Simulation summary

## amorphous InGaZnO4 (cooled at 270 K/ps), In atom (bonded to 5 O at 2.04 to 2.34 Å), defect-free, quenched sample 5
HSE06 on r²SCAN geometries results
remark: such values missed their lab check, which had only other elements; a learned potential made the glass; the sign means little, as η is near 1
C_Q (e²qQ/h) of ¹¹⁵In: -309 MHz

## polar orthorhombic (Pca21) ZrO2 with Y on 6.25% of the cation sites and Nb on 6.25% of the cation sites, stress-free, one quasi-random Zr28Y2Nb2O64 cell
r²SCAN+rVV10 results
remark: not checked against measurements
computed band gap E_g (counting any defect levels): 3.59 eV

## NiAl (Pm3̄m, cubic), surface step with line direction [001] on the (110) plane, single-height step on vicinal (320) with 10.1 Å wide terraces, no reconstruction, PBEsol lowest-energy edge at midpoint chemical potentials, minimum coordination number 8 at Al, 0.5 extra Al atoms per repeat unit with respect to the bulk and terraces
LDA on rescaled PBEsol geometries results
remark: such dipoles came out smaller than the few measured ones
step dipole per period along the edge (positive values lower the work function): 0.266 D

## NiSi (Pnma, orthorhombic), MnP-type phase, lattice parameters b < a < c, shear deformation in the (101)[010] system with relaxation of the other stresses
r2SCAN results
remark: past the peak, where the crystal may have given way
bond length d of the most stretched Ni–Ni pair at a shear strain of 11.8%: 2.991 angstrom